Simulation summary

According to r²SCAN, a lithium-for-indium substitution in cubic In2O3 (on the 24d site with 6 O neighbours at a mean 2.19 Å) has a net atomic charge of Li from Bader analysis, defect charge state 0 of 0.91 e and a net atomic charge of Li from Bader analysis, defect charge state -2 of 0.91 e.